Calculations on a full inhibitor layer of imidazole (bound by imidazole → C3H3N2* + ½ H2) on pristine Ru(0001) (1.57 nm² cell, 4.4 molecules per nm²) with RPBE//r2SCAN+rVV10 (remark: r2SCAN+rVV10 missed its lab check on layers' densities and losses; this form may be reached only by further steps) yield an average reaction energy per molecule of 0.44 eV.

With r2SCAN+rVV10, we obtain for the reaction O-H* + TiI4 → O-TiI3* + HI at a full inhibitor layer of (dimethylamino)trimethylsilane (bound by SiMe3(NMe2) + H* → SiC3H9* + C2H7N; 2.8 per nm²), less one molecule per cell, on a-SiO2 slab with 4.1 surface OH per nm² (1.45 nm² cell) (remark: one patch of a glass that a learned potential made; the slab has a lower form) a partial charge of the reacting O atom at the transition state from Bader analysis of -1.42 e, a partial charge of the reacting H atom at the transition state from Bader analysis of 0.39 e, a partial charge of the reacting Ti atom at the transition state from Bader analysis of 1.83 e and a partial charge of the reacting I atom at the transition state from Bader analysis of -0.45 e.